Simulation summary

Crystal	Space group	Case	Functional	Remark	Work function φ [eV]	experiment
CaC2	Cmcm	(001) surface, 7.1 Å film	DFT-LDA	-	2.5	-
RuNi3N	C2/m, monoclinic	(010) facet, film thickness 5.9 Å	GGA-PBE	-	4.8	-
MoTeSe	-	freestanding sheet	GGA-PBEsol	-	4.7	-
ZrS2	-	As_S in a sheet, 4.17% As-doped, at an in-plane biaxial strain of +1%	revPBE	-	6.2	-
RuNiAl2	P4/mmm	(110) surface, 6.3 Å film	r²SCAN	-	4.8	-
BaAu2PbO4	C2/m	(010) surface, 9.5 Å film	revPBE	doubtful	4.2	-
NiSi2	-	(111) film, about 9 Å thick	GGA-PBE	-	4.5	-
AlB2	P6/mmm	(11-20) surface, 7.5 Å film	GGA-PBE	-	4.8	-
B2 YCu	-	(110) facet, film thickness 12.1 Å	DFT-LDA	-	3.5	-
MoPt2-type VNi2	-	(001) facet, film thickness 15.0 Å	GGA-PBE	-	4.9	-
C54-TiSi2	-	(001) facet, film thickness 6.4 Å	DFT-LDA	-	4.0	TiSi2 (Fddd): work function = 3.95 eV
CeAl3	Pm-3m, cubic	(111) facet, film thickness 19.9 Å	GGA-PBEsol	-	3.4	-
NbWTe4	-	freestanding sheet	GGA-PBE	-	4.9	-
Cu3Au-type Pt3Zn	-	(111) facet, film thickness 6.7 Å	r²SCAN	-	5.3	-
TiW7	Cmmm, orthorhombic	(010) facet, film thickness 8.9 Å	r²SCAN	-	4.8	-
YIn3	-	(111)-oriented film, ~10 Å thick, outermost In replaced by Tl	r²SCAN+rVV10	-	3.9	-
MnFeNi2	Pmmm	(110) surface, 6.3 Å film	optB88-vdW	-	4.5	-
Au2Cu3	C2/m, monoclinic	(001) facet, film thickness 16.7 Å	GGA-PBEsol	-	4.7	-
PbSiC2	P3m1, trigonal	(11-20) facet, film thickness 8.5 Å	PBE+D3(BJ)	-	4.8	-
BAs	P63/mmc, hexagonal	freestanding sheet, 4 layers thick	DFT-LDA	doubtful	5.2	-
TaNbN2	P-6m2	(11-20) surface, 7.3 Å film	GGA-PBE	-	4.3	-
CsCl-type PtAl	-	(110) facet, film thickness 17.3 Å	PW91+SOC	-	4.7	-
AgCu2Al3	P2/m, monoclinic	(110) facet, film thickness 9.5 Å	r²SCAN	-	4.4	-
Ba2N	R-3m	(11-20) surface, 11.8 Å film	GGA-PBEsol	-	2.2	-